Q: What does SevenNet-0 (machine-learned potential) give for NbSb2O7F (space group Cmmm)?
A: The bulk modulus B is 191 GPa.

Task: estimate the optB88-vdW result for a free-standing 2D crystal of GeSe2 (space group P-3m1) (layer count 2).
Answer: DOS near E_F (about ±0.2 eV) 0.284 states/eV per atom